DFT results

## gas-phase reaction GeCl3(OMe) → GeHCl3 + HCHO
r²SCAN-D4//PBE0-D3(BJ) results
remark: not checked against measurements
298 K reaction enthalpy: 129.1 kJ mol⁻¹

## CHCHCHCHC/θ-CuAl$_2$(001) (Al-terminated)
RPBE//rev-vdW-DF2 results
remark: the same calculation in rev-vdW-DF2 missed its lab check
ΔE$_{form}$ (ref. CH$_4$(g) and H$_2$(g)): 7.09 eV